In₂CaTeS₃ (space group #5) was studied in GAM (remark: doubtful: it includes the strain energy of another functional's geometry), where its formation enthalpy equals -0.6 eV per atom.
Zn₂AgLa (space group #62) was studied in BLYP (remark: doubtful: it includes the strain energy of another functional's geometry), where its formation enthalpy equals -0.3 eV per atom.